First-principles data

1. monoclinic SnGe3Si12 [Cm], (100) plane strained biaxially by +1.6%: PBEsol atomic volume 22 A^3/atom